First-principles data

| compound | symmetry | system | method | remark | reciprocal of the direction-averaged inverse hole effective mass [m0] |
|---|---|---|---|---|---|
| C₅H₁₃Cl₃N₂Zn | P2₁, monoclinic | at 8 GPa | rVV10 | doubtful | 2.070 |
| m-ZrO₂ | - | - | LDA | doubtful | 2.522 |
| Rb₂HfCl₄Br₂ | C2/m, monoclinic | on the lattice of Cs2HfCl4Br2 | PBEsol | doubtful | 2.398 |
| Ga₇N₂P₅ | I4̄m2, tetragonal | - | SG4 | - | 0.175 |
| Cs₅AuCl₄ | C2/m, monoclinic | - | PBEsol | - | 4.785 |
| ordered Hf₀.₇₅Ti₀.₂₅O₂ | P4̄m2, tetragonal | - | PBEsol | doubtful | 1.143 |
| ordered Ba₀.₂₅Sr₀.₅Ca₀.₂₅S | Cmmm, orthorhombic | -1% biaxial strain in the (001) plane | TPSS | - | 0.551 |
| scheelite SrWO4 | I41/a | +4.5% shear strain between [001] and [100] | mBJ | doubtful | 3.184 |